First-principles data

[B2GP-PLYP-D3(BJ)//ωB97X-D3(BJ)] gas-phase dissociative ionization e⁻ + TeH(SiMe3) → Te(SiMe3) + H⁺ + 2 e⁻ (remark: not checked against measurements): thermochemical reaction threshold ΔE(0 K) = 16.23 eV